Crystal  Space group  Case  experiment  Theory  Calculated electronic band gap [eV]
TiPt8  I4/mmm  -0.5% uniaxial strain along [001]  -  DFT-r2SCAN  0.00
CaPt2Au4  I4/mmm, #139  +2.4% uniaxial deformation along [110], cell otherwise fixed  -  HISS  0.00
C16 Al2Cu  -  uniaxially strained by -0.75% along [100]  unstrained Al2Cu (Al2Cu type, I4/mcm): band gap = 0 eV (a metal, no gap)  DFT-HSE06  0.00
BaCu2O2  I41/amd, #141  uniaxially strained by +2% along [001]  -  TASK  2.34
Sn3Ge3Se5Te  P4mm, #99  +1.6% biaxial strain parallel to (001)  -  DFT-HSE06  0.54
BaTiAs2O8  P-3, #147  +1.5% biaxial strain parallel to (0001)  -  ωB97X  9.71
PbZn3SSe3  Pmm2  +1.5% uniaxial strain along [010]  -  TASK  1.89
ordered Hf0.5Zr0.5Ni2Si2  Cmmm, #65  -  -  DFT-HSE06  0.00
C3HClO3  P21/c, #14  -  -  HSE06+D3(BJ)  5.82
MgInSnSb  P4mm  +1.5% uniaxial strain along [001]  -  DFT-HSE06  0.00
Cu7Tl  Fm-3m, #225  -  -  DFT-PBEsol  0.00
ordered Cs2.5K0.5P  P-6m2, #187  -  -  BEEF-vdW  0.00